Simulation summary

Compound & Symmetry & System & observed & Theory & Remark & Result \\
\hline
Nb(110) + 3.3 S/nm² (adsorbed on the bare surface) & - & reaction H2S(g) → S(surface) + H2(g), 0.92 nm² cell & - & rev-vdW-DF2//r2SCAN+rVV10 & r2SCAN+rVV10 missed its lab check & mean reaction energy (from zero up to this coverage) -3.38 eV \\
OH-terminated α-cristobalite SiO₂(101) with 4.9 OH nm⁻² as single silanols & - & reaction O-AlMeCl* + H2O → O-AlMe(OH)* + HCl (co-reactant's ligand exchange; following O-H* + AlMe2Cl → O-AlMeCl* + CH4; the grafted Al is bonded to one O and one OH of the surface), 1.63 nm² cell & - & HSE06-D3(BJ)//r2SCAN+rVV10 & - & calculated gap of the thin slab with its surface states (before the step) 6.39 eV; highest occupied level of the slab (before the step, relative to vacuum) -7.99 eV; lowest unoccupied level of the slab (before the step, relative to vacuum) -1.60 eV; calculated gap of the thin slab with its surface states (after the step, with any gaseous product gone) 6.41 eV; highest occupied level of the slab (after the step, with any gaseous product gone, relative to vacuum) -7.71 eV; lowest unoccupied level of the slab (after the step, with any gaseous product gone, relative to vacuum) -1.30 eV \\
dissociation of adsorbed HCOOH into adsorbed HCOO and H on CH₃-precovered Ru(0001) (5.9 CH₃ per nm²) & - & 1.02 nm² cell & - & RPBE//rev-vdW-DF2 & - & activation barrier from the adsorbed reactant 0.22 eV; reverse activation barrier from the separately adsorbed products 1.34 eV; energy of the transition state less that on the clean surface, both relative to the gas 0.05 eV \\
amorphous Al2O3 with 7.2 F per nm² & - & Cl atom (in Cl2HSi; bonded to Si; one of 2 alike) of reacted SiHCl3 (split into Cl2HSi (on O) and Cl (on Al)), coverage 0.90 per nm² & - & r2SCAN ΔSCF on r2SCAN+rVV10 geometries & its lab check passed, but had no case like this; one small patch, and a learned potential made the glass; the surface is metastable, as it has a lower form; other products may be lower & core-level Cl 2p3/2 binding energy (from the vacuum level of the adsorbate-free surface, calibrated to one measured line) 206.14 eV \\
2H-tungsten(IV) sulfide & - & nitrogen at the sulfur position paired with nitrogen at the sulfur position (N(S)–N(S)), 2H polytype, at the measured lattice, charge 0, Cs symmetry, local vibrational mode: the 3rd highest of 8, shared by the defect's N and N & - & RPBE & - & harmonic wavenumber 589 cm-1 \\
yttrium(III) oxide & #206 & bixbyite-type structure & a = 10.6 Å (bixbyite, phase in directionally solidified NiO-Y2O3 eutectic, X-ray diffraction) & r2SCAN meta-GGA & - & lattice constant a 10.613 Å \\
YAl3N4 & Cm & Ce on Al's site, an ordered alloy, on the 2a site with 4 N neighbours at a mean 1.96 Å & - & r2SCAN with HSE06 band edges & not checked against measurements & zero phonon line (hole capture at charge 0) 1.96 eV; relaxation energy (hole capture at charge 0) 0.54 eV; mean phonon energy (hole capture at charge 0) 68 meV; lower bound on the Huang Rhys factor (hole capture at charge 0) 8.0; classical barrier to nonradiative capture (hole capture at charge 0) 0.93 eV; emission width at 300 K (hole capture at charge 0) 0.49 eV \\
amorphous In-Zn oxide (In:Zn = 1:2) & - & O atom (bonded to 3 Zn; 3.12 Å from the defect) at interstitial H (charge -1; as H on metal; nearest metals Zn at 1.6 Å, Zn at 1.7 Å, Zn at 3.2 Å, Zn at 3.2 Å and Zn at 3.2 Å) & - & r2SCAN meta-GGA & such values missed their lab check; a learned potential made the glass; usually not the lowest form at this charge & quadrupole coupling C_Q of ¹⁷O 2.77 MHz; field-gradient asymmetry η 0.68 \\
SiCl4 adsorbed on Co/Si-terminated CoSi(100) precovered with 3.4 CH2CHCH2 per nm² & - & 1.17 nm² cell & - & rev-vdW-DF2 & this method missed its lab check on clean surfaces; it binds differently on the clean surface & change in adsorption energy from the clean surface (positive if weaker) 0.26 eV \\
ordered Mg₀.₇₅Cd₀.₂₅Te & #215 & arsenic at the tellurium position (As(Te)), an ordered alloy & - & r2SCAN+rVV10 & - & Bader charge of the As atom (defect charge +1) -1.35 e; Bader charge of the As atom (defect charge -1) -1.83 e \\
clean InN(10-10) & - & neutral P atom on N's site, 1.61 nm² cell & - & r2SCAN+rVV10 & this method missed its lab check & segregation energy from the sixth atomic layer to the top atomic layer (negative if favourable) -1.61 eV; segregation energy from the sixth atomic layer to the second atomic layer (negative if favourable) -0.31 eV; segregation energy from the sixth atomic layer to the third atomic layer (negative if favourable) -0.22 eV; segregation energy from the sixth atomic layer to the fourth atomic layer (negative if favourable) -0.02 eV \\
CH₃CH₂I* on Rh(111) bearing 2.5 pre-adsorbed N,N′-dimethylacetamidinate (Me-amd) ligands per nm² & - & 1.57 nm² cell, Me-amd: N,N'-dimethylacetamidinate & - & optB88-vdW//rev-vdW-DF2 & the same calculation in rev-vdW-DF2 missed its lab check on clean surfaces; the clean surface's cell may differ in width & change in adsorption energy from the clean surface (positive if weaker) 0.23 eV \\
HfZrO4 & Pc & Rh on Hf's site, net spin 1 μB at charge -2 and 0 μB at charge -3, in a metastable form at charge -3 & - & r2SCAN meta-GGA & a lower electronic state was found; the host also self-traps holes; such values missed their lab check & emission width at 0 K (hole capture at charge -3) 0.48 eV \\
amorphous HfO2 on monolayer MoS2 & - & O atom (bonded to 3 Hf at 2.07 to 2.24 Å; 0.0 Å from the defect's centre; 1.5 Å into the amorphous HfO2 from the interface) at an O dangling bond (backed by three Hf) (charge -1; 1.5 Å into the amorphous HfO2 from the interface) in a stack & - & r2SCAN ΔSCF on HSE06+D3(BJ) geometries & atoms' shifts narrowly missed their lab check; one small model of the interface & core-level O 1s binding-energy shift (relative to the mean line inside the amorphous HfO2 without the defect) -1.23 eV \\
vanadium trialuminide & #139 & carbon interstitial paired with an aluminum monovacancy (Cᵢ–v(Al)), vacancy on the 4d Al site, D022 structure & - & r2SCAN meta-GGA & not checked against measurements & formation energy relative to that of C's most stable site (extreme Al-rich limit, where a native defect costs no energy) 1.86 eV; formation energy relative to that of C's most stable site (extreme V-rich limit, where a native defect costs no energy) 1.06 eV; formation energy relative to that of C's most stable site (chemical potentials midway between their two extremes) 1.46 eV \\
a-Ga-Zn-O (cation ratio Ga:Zn = 1:2) & - & O atom (bonded to 1 Ga and 2 Zn at 1.80 to 1.97 Å), defect-free, quenched sample 6 & - & HSE06 on r2SCAN geometries & such values missed their lab check; a learned potential made the glass & quadrupole coupling C_Q of ¹⁷O 5.05 MHz \\
otherwise hydrogen-covered (11-20) face of 4H-SiC & - & reaction SiH3CH3(g) → SiH2CH3* + H* (dissociative adsorption; SiH2CH3 goes to the C atom and H to the Si atom) at two bonded surface atoms (bare Si and bare C), 1.07 nm² cell & - & transition-state theory on HSE06-D3(BJ)//r2SCAN+rVV10 with a ωB97M-V cluster correction & r2SCAN+rVV10 missed its lab check on barriers & log10 of the rate of crossing the barrier in s⁻¹ (from the gas at 1 Torr, per free site, 1100 °C) 2.7; log10 of the rate of crossing the barrier in s⁻¹ (from the gas at 1 Torr, per free site, 1350 °C) 2.6; log10 of the rate of crossing the barrier in s⁻¹ (from the gas at 1 Torr, per free site, 1600 °C) 2.6; log10 of the rate constant of crossing the barrier in s⁻¹ (from the adsorbed state, 1100 °C) 10.6; log10 of the rate constant of crossing the barrier in s⁻¹ (from the adsorbed state, 1350 °C) 10.7; log10 of the rate constant of crossing the barrier in s⁻¹ (from the adsorbed state, 1600 °C) 10.8 \\
diamond cubic elemental silicon & #227 & substitutional antimony paired with the carbon interstitial (Sb(Si)–Cᵢ), net spin 1 μB at charge 0 and 0 μB at charge -1 & - & HSE06 hybrid DFT & such energies were too low in their lab check & vertical photoionization energy (electron release from charge -1) 0.28 eV; vertical emission energy if radiative (hole capture at charge -1) 0.86 eV \\
rutile tin(IV) oxide & #136 & niobium at the tin position paired with a tin monovacancy (Nb(Sn)–V(Sn)), charge -2, spin 1/2, about C1 symmetry, nucleus: Nb with 6 O at 1.80 to 2.17 Å, part of the defect, 5.02 Å from the atom with the most spin & - & DD-PBE0 on HSE06 geometries & - & net spin on the atom (in its Voronoi cell) 0.000 electrons \\
a-InGaZnO (In:Ga:Zn = 5:1:3) & - & O atom (neighbours Zn at 1.90 Å (which has 4 O), Zn at 2.01 Å (4 O), Zn at 2.03 Å (4 O), In at 2.29 Å (5 O); 3.36 Å from the defect) at an O vacancy (charge +2; the missing O was bonded to 2 In and 2 Zn; nearest metals In at 2.1 Å, Zn at 2.4 Å, In at 2.6 Å, Zn at 2.8 Å and Zn at 2.8 Å), 1 eV broadening, energy scale calibrated to ZnO's measured peak & - & r2SCAN with a full core hole & such values missed their lab check; a learned potential made the glass; includes a lasting rearrangement of the glass & onset of the O K-edge absorption (where the cross-section reaches 0.25 Mb) 531.64 eV; centroid of the O K-edge absorption (over 528 to 548 eV) 538.53 eV; peak energy of the O K-edge absorption (1st of 3 peaks) 533.7 eV; peak energy of the O K-edge absorption (2nd of 3 peaks) 536.9 eV; peak energy of the O K-edge absorption (3rd of 3 peaks) 547.0 eV \\
H₂* on Al/Sc-terminated Al₃Sc(111) precovered with 8.6 Cl*/nm² & - & 1.16 nm² cell & - & rev-vdW-DF2 & - & H-H bond length within the adsorbate 0.75 Å \\
H diffusion in bulk Cu & - & - & - & r2SCAN meta-GGA & this method missed its lab check & migration barrier of the interstitial H 0.36 eV \\
a shorted capacitor of polar (Pca21) Hf0.5Zr0.5O2 (001) between W(110) electrodes & - & 8 cation planes thick, ordered alloy, bcc W strained to fit the film, abrupt single-domain model, polarization counted from cubic fluorite, with Hf in place of all the outermost cations at its top interface, polarized away from the top interface & - & r2SCAN+rVV10 & not checked against measurements & shift of the top interface's electron barrier from the stoichiometric interface's -0.06 eV \\
iridium(IV) oxide & #136 & lithium diffusing by the vacancy mechanism, on Ir's site, paired with a vacancy of Ir & - & r2SCAN meta-GGA & not checked against measurements; a structure wasn't relaxed in its final electronic state; activation energies built on it missed their lab check & migration barrier (along [001]) 4.30 eV; upper bound on the migration barrier (within the (110) plane) 4.79 eV; upper bound on the migration barrier (in all three dimensions) 5.23 eV \\
t-phase HfO₂ (space group P42/nmc) with 6.25 cation% Y and 3.12 cation% W & - & stress-free, one quasi-random Hf29Y2WO64 cell & - & HSE06 on r2SCAN+rVV10 geometries & not checked against measurements & highest filled level relative to the polar Pca21 phase's (aligned at the anions) -0.13 eV; lowest empty level relative to the polar Pca21 phase's (aligned at the anions) 0.30 eV \\
[1-10]-axis Σ11 (113) symmetric tilt CSL boundary with ruthenium solute atoms in body-centred cubic molybdenum & - & substituting for Mo, 1.01 solute atoms per nm² & - & PBEsol + Landauer transport & the same calculation in r2SCAN missed its lab check on pure metals' clean boundaries; may not be converged & specific resistance added to the clean boundary's 0.025 fΩ m²; specific resistance 0.842 fΩ m²; mean electron reflection probability 51.5 %; Landauer conductance per area 0.6116 ×10¹⁵ S/m² \\
fluorinated monoclinic HfO₂(-111) with a surface F density of 18.3 × 10¹⁴ cm⁻² & - & C atom (bonded to O and W; one of 6 alike) of intact adsorbed W(CO)6, coverage 0.76 per nm² & - & HSE06 ΔSCF on r2SCAN+rVV10 geometries & its lab check passed, but had no case like this; the surface is metastable, as it has a lower form; a bond of the surface opens & core-level C 1s binding energy (from the vacuum level of the adsorbate-free surface, calibrated to one measured line) 293.66 eV \\
β-ZrF₄ (-111) surface & - & reaction ZrBr4* → Zr vacancy + ZrBr4(g) at a top Zr atom (originally bonded to 6 F), 1.80 nm² cell & - & rev-vdW-DF2//r2SCAN+rVV10 & not checked against measurements; a state may be metastable & desorption energy of the etch product 0.53 eV \\
bare Ta(110) & - & ordered monolayer of the phosphonic acid C18H39O3P (R-PO(OH)2 → RPO3* + H2, R = octadecyl), 5.21 molecules per nm², 2 per cell & - & optB88-vdW on rev-vdW-DF2 geometries & not checked against measurements; noisy by about 0.05 eV & work function of the uncoated surface 4.99 eV \\
atomistic model 3 of SiO₂ on the (001) surface of silicon & - & O atom (bonded to 2 Si at 1.60 to 1.63 Å with an angle of 154°; 4.2 Å from the defect's centre; 0.3 Å into the amorphous SiO2 from the interface) at a Si vacancy with added 3 H (charge -1; 3.3 Å into the Si from the interface) in a stack & - & PBEsol ΔSCF on HSE06 geometries & atoms' shifts narrowly missed their lab check; one small model of the interface & core-level O 1s binding-energy shift (relative to the same atom without the defect) -0.23 eV; initial-state part of the O 1s shift (relative to the same atom without the defect) -0.26 eV; final-state (screening) part of the O 1s shift (relative to the same atom without the defect) 0.03 eV \\
hexagonal gallium mononitride & - & iron at the gallium position paired with indium at the gallium position (Fe(Ga)–In(Ga)), charge +1, spin 2, about Cs symmetry, nucleus: Ga with 4 N at 1.93 to 1.96 Å, 3.24 Å from the atom with the most spin, mean of 2 alike & - & HSE06 hybrid DFT & the isotropic part lacks core polarization & principal ⁶⁹Ga hyperfine value (smallest in size) 10.5 MHz; principal ⁶⁹Ga hyperfine value (middle in size) 11.2 MHz; principal ⁶⁹Ga hyperfine value (largest in size) 16.2 MHz \\
silicon vacancy (V_Si) near the interface of SiO₂ with (001)-oriented Si₀.₇₅Ge₀.₂₅ coherently strained to silicon & - & 7.8 Å into the Si0.75Ge0.25 from interface 1, at a site bonded to 1 Ge + 3 Si & - & HSE06 hybrid DFT & one site in one model; this method missed its lab check & isotropic Si-29 hyperfine coupling of the atom with the most spin (charge state -1) -284.2 MHz \\